{"formula": "tetragonal RbInTe2", "sg": "No. 119", "xc": "r2SCAN+rVV10", "formation energy [eV/atom]": -0.8}
{"formula": "hexagonal Ni2SiSe", "sg": "No. 187", "xc": "GGA-PBE", "shear modulus [GPa]": 51, "Young's modulus [GPa]": 135}
{"formula": "orthorhombic Sr3Ca2PtCd2", "sg": "No. 69", "xc": "r²SCAN", "volume [Å³/atom]": 34}
{"formula": "rhombohedral Li4Fe3MoO8", "sg": "No. 166", "xc": "r2SCAN+U", "net magnetic moment [μB/atom]": 0.0}